Relaxed structures from a DFT study of interstitial F in a stack of amorphous HfO2 and amorphous SiO2 between TiN(001) electrodes with 1.7 more O per nm²

They can include metastable forms and reference structures, such as a clean host or a free molecule. Learned potentials proposed many of the starting structures, and made any amorphous part.

A periodic cell (FHf35N65O122Si24Ti65), relaxed in r2SCAN:
312
Lattice="10.79 0 0 0 10.79 0 -0.2897 2.055 31.5144" pbc="T T T"
N 6.43 0.302 0.04
N 10.607 1.156 0.009
N 3.976 1.96 0.049
N 5.582 4.433 0.02
N 0.608 7.735 0.024
N 8.9 9.418 0.04
N 8.1 2.747 0.107
Ti 3.526 4.031 0.144
N 9.745 5.287 0.076
Ti 1.046 5.713 0.143
Ti 5.159 6.507 0.146
N 7.235 6.89 0.075
N 4.73 8.56 0.072
N 2.298 10.236 0.052
Ti 4.356 10.631 0.08
Ti 6.005 2.346 0.162
Ti 2.691 8.157 0.151
Ti 6.46 0.283 2.146
N 8.517 0.706 2.102
Ti 10.586 1.124 2.076
N 1.855 1.538 2.08
Ti 3.904 1.935 2.13
N 6.021 2.36 2.124
Ti 8.152 2.77 2.122
N 10.17 3.199 2.091
Ti 1.417 3.561 2.133
N 3.519 4.024 2.123
N 7.674 4.844 2.106
Ti 9.708 5.27 2.122
N 1.019 5.685 2.115
Ti 3.098 6.097 2.13
N 5.186 6.517 2.127
Ti 7.29 6.939 2.126
N 9.326 7.35 2.1
Ti 0.555 7.78 2.144
N 2.676 8.181 2.12
N 6.851 9.005 2.092
Ti 8.912 9.428 2.117
N 0.192 9.846 2.079
Ti 2.25 10.296 2.131
N 4.358 10.666 2.113
Ti 5.638 4.447 2.161
Ti 4.794 8.603 2.156
N 6.435 0.293 4.239
N 10.578 1.135 4.234
N 3.926 1.962 4.246
Ti 6.018 2.366 4.222
N 8.091 2.786 4.245
N 1.435 3.62 4.236
Ti 3.507 4.041 4.223
N 5.598 4.449 4.242
N 9.739 5.28 4.236
Ti 1.031 5.708 4.211
Ti 5.168 6.527 4.226
N 7.259 6.936 4.249
N 0.61 7.779 4.234
Ti 2.684 8.181 4.235
N 4.773 8.6 4.246
Ti 6.856 9.019 4.237
N 8.919 9.429 4.229
Ti 0.193 9.85 4.229
N 2.27 10.269 4.236
Ti 4.353 10.682 4.226
Ti 8.507 0.722 4.297
Ti 1.856 1.549 4.28
Ti 10.153 3.202 4.284
Ti 7.678 4.855 4.277
N 3.099 6.115 4.261
Ti 9.329 7.349 4.284
N 6.006 2.378 6.336
Ti 1.411 3.645 6.345
N 3.501 4.056 6.334
Ti 5.585 4.473 6.323
Ti 9.741 5.294 6.338
N 5.178 6.537 6.341
Ti 0.614 7.794 6.33
Ti 4.782 8.599 6.332
Ti 8.927 9.426 6.338
Ti 2.266 10.275 6.336
Ti 6.44 11.07 6.33
N 8.504 0.717 6.369
Ti 10.581 1.122 6.376
N 1.846 1.564 6.364
Ti 3.919 1.994 6.392
Ti 8.074 2.802 6.376
N 10.145 3.211 6.395
N 7.664 4.867 6.375
N 1.021 5.719 6.366
Ti 3.112 6.123 6.415
Ti 7.243 6.944 6.39
N 9.332 7.36 6.389
N 2.694 8.203 6.361
N 6.852 9.02 6.397
N 0.204 9.855 6.383
N 4.352 10.686 6.355
Ti 8.484 0.675 8.422
Ti 1.8 1.577 8.411
Ti 5.999 2.382 8.414
Ti 3.47 4.111 8.393
N 5.56 4.472 8.365
N 9.743 5.285 8.425
Ti 5.174 6.557 8.422
N 0.618 7.799 8.446
N 4.792 8.639 8.42
N 8.95 9.43 8.42
N 2.304 10.297 8.431
Ti 4.378 10.625 8.362
N 6.409 11.086 8.444
N 3.902 1.98 8.488
Ti 10.154 3.279 8.451
N 1.398 3.679 8.451
Ti 7.649 4.823 8.46
Ti 0.979 5.757 8.47
N 7.258 6.944 8.546
Ti 9.384 7.366 8.47
Ti 2.691 8.25 8.469
Ti 6.853 9.089 8.547
Ti 0.233 9.802 8.503
N 10.579 1.127 8.567
N 8.068 2.786 8.591
N 3.102 6.157 8.609
O 8.537 0.695 10.445
O 5.904 2.501 10.391
O 7.603 4.812 10.485
O 5.205 6.53 10.516
O 2.822 8.198 10.515
O 0.531 9.945 10.507
O 1.71 1.955 10.594
Hf 3.882 2.136 10.611
O 3.156 4.109 10.599
O 1.043 5.88 10.621
O 9.262 7.156 10.551
O 7.133 8.951 10.583
O 10.126 3.096 10.652
Hf 7.203 6.835 10.73
Hf 3.278 6.245 10.825
Hf 10.619 1.023 11.025
Hf 7.822 2.786 10.96
O 3.916 10.919 11.186
Hf 1.073 3.96 11.41
Hf 2.238 9.779 11.688
Hf 7.848 10.238 11.998
Hf 10.492 7.068 12.052
O 6.802 1.235 12.441
O 9.346 1.298 12.623
O 4.253 2.348 12.567
O 9.408 8.991 12.619
O 1.022 11.207 12.601
O 10.518 5.071 12.662
O 2.545 5.494 12.733
O 1.371 8.113 12.683
O 7.937 3.617 12.832
O 7.153 6.795 12.843
O 6.067 9.641 12.928
O 5.065 4.728 12.995
Hf 4.843 11.321 13.233
O 1.563 3.01 13.296
O 4.189 7.629 13.348
Hf 3.474 3.821 13.744
O 3.08 10.362 13.704
Hf 6.776 4.958 13.782
Hf 8.021 1.876 14.053
Hf 2.466 7.12 14.064
Hf 5.969 8.003 14.09
O 10.062 7.058 14.168
Hf 1.697 1.082 14.38
O 8.184 10.51 14.374
Hf 9.667 9.096 14.632
Hf 10.335 5.012 14.661
O 3.569 1.914 14.793
O 5.923 11.67 14.924
O 9.578 3.129 15.048
O 6.629 3.307 15.097
O 1.432 5.658 15.142
O 0 10.796 15.13
O 5.872 6.261 15.161
O 1.725 8.539 15.431
O 8.323 5.332 15.465
O 7.824 8.343 15.504
O 4.039 4.183 15.681
O 5.227 9.198 15.659
O 8.119 1.556 16.143
Hf 4.992 2.272 16.23
O 3.364 6.999 16.245
Hf 6.988 10.387 16.209
O 1.19 2.085 16.252
Hf 3.414 9.225 16.492
Hf 10.118 1.253 16.664
Hf 8.068 3.621 16.724
O 10.145 8.239 16.684
O 3.047 11.088 16.744
Hf 4.864 5.671 16.779
O 10.382 5.676 16.829
Hf 1.162 6.996 16.807
Hf 8.471 6.902 16.911
O 6.068 3.893 17.448
O 8.782 10.476 17.488
O 6.002 11.692 17.479
O 6.514 6.793 17.622
O 9.754 2.95 17.713
O 6.614 9.354 18.043
Hf 2.134 1.674 18.054
O 4.006 2.542 18.08
O 8.41 5.084 18.191
O 1.379 8.589 18.221
O 0.407 11.172 18.186
O 1.56 5.852 18.425
O 3.92 8.974 18.507
Hf 10.159 9.368 18.512
Hf -0.076 4.5 18.599
O 4.272 6.209 18.624
O 8.825 7.702 18.875
O 1.511 3.338 18.968
Hf 5.565 7.881 19.028
O 7.511 2.097 19.131
Hf 7.1 10.93 19.233
Hf 5.787 3.006 19.264
Hf 2.371 9.088 19.887
O 2.692 11.272 19.859
Hf 2.788 5.522 19.983
Hf 8.307 6.061 20.043
O 10.154 5.58 20.142
O 8.958 10.364 20.132
O 5.32 11.935 20.113
O 6.951 4.351 20.45
O 4.487 4.384 20.505
O 0.369 9.3 20.482
O 6.329 9.303 20.531
O 6.01 6.674 20.627
O 2.888 7.391 20.647
F 10.321 3.275 20.918
Si 3.927 11.591 20.869
Si 5.757 5.176 21.211
Si 9.987 10.06 21.365
O 1.636 4.829 21.453
O 4.143 10.096 21.543
O 3.696 1.939 21.99
O 8.19 6.24 22.005
Si 5.718 9.688 21.973
Si 0.365 4.08 22.059
O -0.148 11.349 22.061
O 9.304 9.088 22.459
O 6.568 10.985 22.465
O 5.628 5.009 22.8
O 0.836 2.843 22.977
O 10.199 4.932 23.021
O 5.668 8.619 23.171
Si 0.596 12.095 23.294
O 6.559 2.646 23.403
Si 8.851 5.746 23.371
O 2.092 11.496 23.529
Si 3.414 1.631 23.589
O 0.705 8.395 23.637
Si 6.294 11.894 23.8
Si 9.876 8.479 23.867
Si 6.374 4.161 23.979
O 3.246 9.037 24.059
O 4.718 11.627 24.133
O 7.817 4.83 24.234
O 9.233 7.062 24.23
O 3.246 2.922 24.536
Si 4.698 8.434 24.455
O -0.226 11.866 24.649
O 4.46 6.869 24.791
Si 1.832 8.704 24.767
O 7.19 11.412 25.017
O 9.614 9.483 25.101
O 5.459 4.077 25.314
O 2.032 7.411 25.715
O 1.324 9.93 25.677
Si -0.151 10.606 25.676
Si 3.931 3.735 25.77
O 5.233 9.083 25.843
O 3.078 5.074 26.041
Si 3.407 6.624 26.025
Si 7.196 11.526 26.646
O 7.894 2.154 26.963
O 7.892 10.158 27.149
O 10.324 11.129 27.134
O 3.862 3.023 27.203
O 5.658 11.653 27.158
O 4.083 7.267 27.366
Si 4.985 8.631 27.411
O 8.283 4.768 27.585
O 8.738 7.463 27.613
O 1.746 12.391 27.631
O 10.219 2.917 27.762
Si 8.63 3.214 27.953
Si 7.958 8.838 28.108
Si 0.176 12.3 28.058
O 6.377 8.402 28.159
O 4.224 9.804 28.259
Si 2.882 2.476 28.381
Si 8.598 6.084 28.521
Si 5.038 11.2 28.589
O 3.954 12.292 29.217
O 2.151 3.468 29.402
O 9.864 5.621 29.442
O 8.164 2.893 29.465
O 8.717 9.271 29.465
O 7.405 6.47 29.558
O 6.273 11.021 29.574
O -0.002 11.847 29.566
Ti 8.193 2.783 31.283
Ti 1.667 3.585 31.262
Ti 9.947 5.279 31.27
Ti 8.997 9.366 31.271
Ti 7.34 6.854 31.357
Ti 6.553 11.077 31.431
Ti -0.087 11.862 31.393
N 1.183 5.656 31.5
N 2.813 8.153 31.495

A periodic cell (FHf35N65O122Si24Ti65), relaxed in HSE06:
312
Lattice="10.79 0 0 0 10.79 0 -0.2897 2.055 31.5144" pbc="T T T"
N 10.601 1.171 0.035
N 1.453 3.591 0.031
N 6.405 0.301 0.07
N 3.945 1.963 0.078
N 8.068 2.762 0.148
N 5.56 4.442 0.058
N 9.723 5.306 0.124
N 7.216 6.877 0.138
N 0.586 7.743 0.052
N 4.697 8.561 0.111
N 8.878 9.419 0.07
N 2.273 10.252 0.076
Ti 4.333 10.637 0.138
Ti 5.985 2.32 0.21
Ti 3.5 4.043 0.189
Ti 1.058 5.739 0.19
Ti 5.087 6.518 0.192
Ti 2.665 8.143 0.187
N 8.495 0.71 2.121
Ti 10.59 1.105 2.103
N 1.835 1.538 2.099
Ti 3.852 1.934 2.146
N 6.001 2.361 2.149
Ti 8.17 2.769 2.138
N 10.15 3.201 2.096
N 3.5 4.02 2.148
N 7.657 4.833 2.123
N 0.995 5.684 2.138
Ti 3.081 6.083 2.119
Ti 7.27 6.934 2.138
N 9.312 7.356 2.117
N 2.651 8.183 2.133
N 6.83 9.01 2.097
N 0.167 9.844 2.073
N 4.346 10.663 2.136
Ti 6.426 0.298 2.175
Ti 1.384 3.529 2.177
Ti 5.644 4.451 2.203
Ti 9.657 5.286 2.15
N 5.165 6.515 2.151
Ti 0.526 7.804 2.188
Ti 4.8 8.596 2.198
Ti 8.869 9.414 2.155
Ti 2.241 10.326 2.152
N 10.562 1.132 4.236
Ti 6.003 2.325 4.22
N 8.075 2.786 4.238
N 1.424 3.615 4.234
Ti 3.495 4.05 4.218
N 9.724 5.268 4.232
Ti 1.056 5.734 4.204
Ti 5.104 6.534 4.218
N 0.585 7.774 4.229
Ti 6.856 9.038 4.234
N 8.912 9.425 4.234
Ti 0.157 9.818 4.2
N 2.25 10.259 4.239
Ti 4.367 10.685 4.213
N 6.42 11.065 4.247
Ti 8.451 0.745 4.338
Ti 1.856 1.536 4.316
N 3.904 1.958 4.251
Ti 10.136 3.221 4.296
N 5.569 4.445 4.252
Ti 7.63 4.815 4.297
N 3.091 6.111 4.273
N 7.242 6.928 4.251
Ti 9.347 7.311 4.326
Ti 2.637 8.154 4.265
N 4.748 8.597 4.25
N 5.995 2.364 6.33
Ti 1.38 3.589 6.305
N 3.49 4.045 6.317
Ti 5.597 4.49 6.292
Ti 9.702 5.295 6.306
N 5.162 6.527 6.324
Ti 0.608 7.807 6.283
Ti 4.79 8.57 6.297
Ti 8.894 9.392 6.319
Ti 2.237 10.313 6.309
Ti 6.438 11.055 6.313
N 8.495 0.701 6.36
Ti 10.588 1.097 6.362
N 1.833 1.56 6.358
Ti 3.88 2.005 6.402
Ti 8.073 2.795 6.375
N 10.126 3.201 6.402
N 7.654 4.856 6.381
N 1.007 5.711 6.361
Ti 3.141 6.085 6.446
Ti 7.196 6.925 6.393
N 9.315 7.346 6.397
N 2.686 8.193 6.354
N 6.842 9.013 6.407
N 0.184 9.837 6.39
N 4.34 10.675 6.35
N 5.547 4.462 8.343
Ti 4.408 10.608 8.325
Ti 8.435 0.691 8.385
Ti 1.812 1.544 8.37
Ti 5.976 2.33 8.393
Ti 10.159 3.315 8.422
N 1.388 3.666 8.418
Ti 3.471 4.098 8.369
Ti 7.604 4.766 8.436
N 9.733 5.261 8.408
Ti 0.996 5.752 8.433
Ti 5.139 6.557 8.403
Ti 9.41 7.314 8.435
N 0.61 7.79 8.423
Ti 2.644 8.242 8.421
N 4.789 8.626 8.383
N 8.95 9.414 8.397
N 2.299 10.284 8.392
N 6.395 11.066 8.439
N 10.583 1.102 8.539
N 3.891 1.955 8.47
N 7.248 6.925 8.528
Ti 0.171 9.762 8.503
N 8.067 2.775 8.58
N 3.09 6.151 8.585
Ti 6.864 9.102 8.556
O 5.898 2.468 10.362
O 8.522 11.466 10.412
O 7.585 4.783 10.454
O 5.195 6.523 10.5
O 9.259 7.117 10.532
O 2.814 8.188 10.458
O 0.512 9.923 10.453
O 1.708 1.951 10.552
Hf 3.872 2.115 10.588
O 10.131 3.076 10.625
O 3.161 4.094 10.555
O 1.041 5.849 10.59
O 7.142 8.932 10.55
Hf 7.194 6.804 10.706
Hf 3.261 6.229 10.772
Hf 7.808 2.758 10.926
Hf 10.609 1.011 10.958
O 3.92 10.897 11.151
Hf 1.095 3.936 11.389
Hf 2.245 9.765 11.64
Hf 10.493 7.021 12.038
Hf 7.875 10.203 12.003
O 6.8 1.184 12.438
O 4.233 2.311 12.546
O 1.048 11.21 12.516
O 9.337 1.19 12.586
O 1.387 8.075 12.63
O 9.408 8.906 12.643
O 10.556 5.029 12.651
O 2.6 5.459 12.699
O 7.948 3.548 12.81
O 7.155 6.742 12.836
O 6.093 9.589 12.938
O 5.123 4.65 13.032
Hf 4.872 11.296 13.225
O 1.598 2.991 13.288
O 4.204 7.599 13.414
O 3.085 10.34 13.639
Hf 3.514 3.793 13.758
Hf 6.834 4.908 13.792
Hf 8.048 1.811 14.044
Hf 2.453 7.106 14.049
Hf 5.985 7.958 14.117
O 10.143 6.988 14.169
Hf 1.734 1.06 14.296
O 8.213 10.435 14.363
Hf 10.415 4.931 14.669
Hf 9.7 9.009 14.652
O 3.632 1.841 14.774
O 5.965 11.584 14.937
O 9.617 3.046 14.976
O 0.083 10.733 15.03
O 6.698 3.237 15.105
O 1.524 5.592 15.119
O 5.921 6.198 15.17
O 1.779 8.467 15.449
O 8.401 5.257 15.501
O 7.907 8.24 15.538
O 4.123 4.083 15.707
O 5.264 9.112 15.735
O 8.176 1.488 16.15
O 1.27 2.026 16.22
Hf 5.04 2.168 16.241
Hf 7.069 10.278 16.211
O 3.389 6.909 16.311
Hf 10.202 1.143 16.577
Hf 3.402 9.204 16.583
Hf 8.143 3.527 16.714
O 10.267 8.045 16.715
O 10.529 5.461 16.81
Hf 4.924 5.604 16.772
O 3.13 11.087 16.848
Hf 1.255 6.863 16.863
Hf 8.574 6.774 16.983
O 8.994 10.27 17.216
O 6.153 3.827 17.467
O 6.093 11.549 17.502
O 9.864 2.879 17.599
O 6.608 6.688 17.644
Hf 2.176 1.761 18.067
O 4.133 2.418 18.116
O 1.617 8.649 18.099
O 6.834 9.249 18.108
O 0.494 11.064 18.069
O 8.562 4.96 18.263
O 2.085 3.932 18.446
Hf 10.313 9.306 18.414
O 4.093 9 18.549
Hf 0.087 4.274 18.619
O 4.322 6.215 18.609
O 1.16 6.169 18.791
O 9.014 7.45 18.971
Hf 5.676 7.83 19.033
O 7.562 2.027 19.143
Hf 5.849 2.965 19.28
Hf 7.074 10.884 19.279
F 0.644 2.415 19.507
O 2.742 11.312 19.841
Hf 2.796 5.523 19.854
Hf 2.495 9.089 19.865
O 9.012 10.255 19.989
Hf 8.365 5.871 20.115
O 5.375 11.906 20.144
O 0.451 9.238 20.402
O 4.54 4.394 20.478
O 10.073 4.698 20.539
O 7.001 4.231 20.555
O 6.24 6.563 20.557
O 3.047 7.414 20.6
O 6.304 9.298 20.6
Si 3.947 11.631 20.866
Si 5.797 5.127 21.214
Si 10.017 9.958 21.245
O 1.681 4.909 21.416
O 4.11 10.148 21.572
O 3.772 2.042 21.929
Si 0.237 4.452 21.919
O 8.356 6.234 22.028
Si 5.67 9.728 22.019
O -0.193 11.237 21.991
O 9.32 9.001 22.34
O 0.246 2.914 22.381
O 6.48 11.033 22.546
O 5.672 5.078 22.808
Si 0.412 12.277 23.059
O 10.362 5.205 23.188
O 5.604 8.654 23.208
O 1.961 11.89 23.356
Si 3.369 1.848 23.518
O 6.54 2.713 23.484
Si 8.899 5.853 23.481
O 0.648 8.378 23.683
Si 9.825 8.571 23.833
Si 6.204 11.97 23.863
Si 6.381 4.241 24.021
O 3.179 9.126 24.043
O 4.603 11.798 24.157
O 7.846 4.886 24.261
O 9.1 7.223 24.313
O 3.207 3.159 24.441
Si 4.613 8.503 24.477
O 10.483 12.115 24.49
O 4.347 6.95 24.818
Si 1.768 8.816 24.768
O 9.562 9.722 24.925
O 7.091 11.466 25.075
O 5.417 4.214 25.328
O 1.263 10.152 25.498
Si -0.205 10.844 25.509
Si 3.875 3.872 25.756
O 1.994 7.611 25.824
O 5.142 9.149 25.863
O 3.003 5.187 26.095
Si 3.33 6.738 26.084
Si 7.183 11.569 26.7
O 7.885 2.196 27.011
O 10.294 11.298 26.997
O 3.783 3.071 27.143
O 7.904 10.203 27.185
O 5.657 11.692 27.226
O 4.057 7.328 27.414
Si 4.954 8.692 27.437
O 8.258 4.806 27.647
O 8.725 7.494 27.667
O 1.716 12.423 27.673
O 10.198 2.978 27.849
Si 8.606 3.254 28.017
O 6.361 8.449 28.141
Si 7.943 8.874 28.141
Si 0.142 12.339 28.071
O 4.203 9.853 28.302
Si 2.863 2.522 28.377
Si 8.578 6.121 28.581
Si 5.021 11.241 28.642
O 3.948 12.362 29.215
O 2.144 3.506 29.417
O 8.125 2.922 29.517
O 9.833 5.654 29.509
O 8.679 9.288 29.515
O 7.377 6.509 29.604
O 6.238 11.036 29.637
O -0.056 11.812 29.557
Ti 8.161 2.79 31.328
Ti 1.663 3.589 31.259
Ti 9.943 5.288 31.323
Ti 8.993 9.356 31.305
Ti 7.285 6.846 31.397
Ti -0.119 11.848 31.402
N 2.797 8.159 31.479
Ti 6.545 11.128 31.477
